First-principles data

the gas-phase reaction MoCl4(NCMe)2 + H2 → MoHCl3(NCMe)2 + HCl, NCMe: acetonitrile by ωB97M-V//PBE0-D3(BJ) (remark: not checked against measurements) => Gibbs energy of reaction at 700 K and 1 bar 65 kJ/mol